compound, space group, case, method, remark, result
Al2AsBi3Ga2, "P3m1, #156", -, PBEsol, -, volume 30 Å³/atom
La5Si, "Cmmm, #65", -, PBEsol, without LO-TO splitting, highest zone-center phonon frequency 172 cm-1
SrCa2Si, P4/mmm, on the lattice of SrCa2Ga, LDA, -, computed band gap 0.0 eV
MnReRh4Al6, I4/mmm, -, r2SCAN, -, density of states within about 0.4 eV of the Fermi level 0.307 states/eV per atom; spin polarisation near the Fermi level -20.27 %; highest zone-centre vibration of the computed cell 403.6 cm⁻¹; largest spin moment on one atom 3.349 μB; energy of mixing from MnRh2Al3 and ReRh2Al3 in the P4/mmm structure -40.96 meV/atom
Ge3Sn, "R3m, #160", -, PBEsol, -, lowest optical phonon at the zone centre (negative if imaginary) 38.01 cm⁻¹
ThOF2 (thorium oxyfluoride), "Pmmn, #59", -, PBEsol, without LO-TO splitting, highest zone-center phonon frequency 546 cm-1
Br6Ga2Pb, "R3, #146", -, PBEsol, -, hole mass (harmonic mean over directions) 1.110 m_e
Au2InSn, "I-4m2, #119", -, HSE06, doubtful: it includes the strain energy of another functional's geometry, formation energy 0.0 eV/atom
K4SiGeSb4, I222, -, HSE06, -, density 3.337 g/cm³; mean distance to the nearest neighbour 3.004 Å; lattice constant a 7.087 Å; lattice constant b 7.368 Å; lattice constant c 14.18 Å; mean distance from the Sb site to its 2 nearest neighbours 2.634 Å
GeS4Sn, "I-4, #82", -, HSEsol, -, computed band gap 3.1 eV
OsPdSb, F-43m, -, r2SCAN+SOC, -, volume 19 Å³/atom
GaNTi2, "R-3m, #166", 20 GPa, PET-OMAD-S (machine-learned potential), -, lowest optical phonon at the zone centre (negative if imaginary) 165.7 cm⁻¹